Computed values

diamond cubic Si (Fd-3m), Mo on Si's site, charge -1, 1 unpaired electron by r2SCAN meta-GGA (remark: sensitive to a small gap between the defect's levels) -> harmonic molybdenum–silicon stretch constant for the 4 closest silicon atoms 10.0 eV/Å²